a (001)-oriented La2AgAs surface (Cmcm, No. 63) (film 8.8 angstroms in thickness) was studied in GGA-PBEsol, where its electronic DOS in a window of about ±0.2 eV centered on the Fermi energy equals 0.696 states/eV per atom.
LiYbPb (P-6m2, No. 187) was studied in HSE, where its electronic DOS in a window of about ±0.2 eV centered on the Fermi energy equals 0.320 states/eV per atom.
a (11-20)-oriented Mg4IrPtSi2 surface (P-6m2, No. 187) (film 4.2 angstroms in thickness) was studied in rMS-RPBEl, where its electronic DOS in a window of about ±0.2 eV centered on the Fermi energy equals 0.557 states/eV per atom.
A slab model of the (10-10) surface of SrPt2CuSi2 (thickness t ≈ 11 Å (ordered-cell indices), Pd substitution at the outermost Pt sites) was studied in SG4 (remark: doubtful), where its electronic DOS in a window of about ±0.2 eV centered on the Fermi energy equals 0.360 states/eV per atom.
a (100)-oriented CaIrPtSi2 surface (P4/nmm, No. 129) (film 4.1 angstroms in thickness) was studied in MVS, where its electronic DOS in a window of about ±0.2 eV centered on the Fermi energy equals 0.255 states/eV per atom.
Li2AuSn2 (I4_1/amd, No. 141) was studied in r²SCAN, where its electronic DOS in a window of about ±0.2 eV centered on the Fermi energy equals 0.258 states/eV per atom.
Within r2SCAN+SOC, a (11-20)-oriented CuGePSe surface (R3m, No. 160) (film 5.8 angstroms in thickness) is found to have an electronic DOS in a window of about ±0.2 eV centered on the Fermi energy of 0.484 states/eV per atom.
Within HSE, the (110) surface of monoclinic V6C5 (C2/m) (8.4 Å film) is found to have an electronic DOS in a window of about ±0.2 eV centered on the Fermi energy of 0.391 states/eV per atom.
HfTaCN (P3m1, No. 156) was studied in GGA-PBEsol, where its electronic DOS in a window of about ±0.2 eV centered on the Fermi energy equals 0.201 states/eV per atom and its avg. Fermi velocity vF equals 5.018 10⁵ m/s.
IrRhZnSn (F-43m, No. 216) was studied in GGA-PBEsol, where its electronic DOS in a window of about ±0.2 eV centered on the Fermi energy equals 0.546 states/eV per atom and its avg. Fermi velocity vF equals 3.984 10⁵ m/s.
A slab model of the (001) surface of Fe2Ir5Ni2 (thickness t ≈ 11 Å (ordered-cell indices), Cu substitution at the outermost Fe sites) was studied in r²SCAN, where its electronic DOS in a window of about ±0.2 eV centered on the Fermi energy equals 1.000 states/eV per atom, its near-EF spin polarization equals -3.38 % and its maximum spin magnetic moment on a single atom equals 3.056 Bohr magnetons.
Within r²SCAN, a slab model of the (001) surface of Ba2LaO3 (thickness t ≈ 12 Å (ordered-cell indices), Ca substitution at the outermost Ba sites) is found to have an electronic DOS in a window of about ±0.2 eV centered on the Fermi energy of 0.367 states/eV per atom.
The (100) surface of Mg6AgAl (I4/mmm) (11.2 Å film) was studied in HSEsol, where its electronic DOS in a window of about ±0.2 eV centered on the Fermi energy equals 0.359 states/eV per atom.
The (110) surface of Sr8Ca (I4/mmm) (17.6 Å film) was studied in HSE, where its electronic DOS in a window of about ±0.2 eV centered on the Fermi energy equals 1.108 states/eV per atom.
Within GGA-PBEsol, YCuPb (P6_3mc, No. 186) is found to have an electronic DOS in a window of about ±0.2 eV centered on the Fermi energy of 0.167 states/eV per atom.
Ti4Nb4Zn (I4/mmm, No. 139) was studied in GGA-PBEsol, where its electronic DOS in a window of about ±0.2 eV centered on the Fermi energy equals 1.203 states/eV per atom, its GH equals 49.80 GPa, its Hill-averaged Young's modulus equals 134.0 GPa, its single-crystal elastic constant C11 equals 208.3 GPa, its single-crystal elastic constant C12 equals 104.8 GPa and its single-crystal elastic constant C13 equals 118.8 GPa.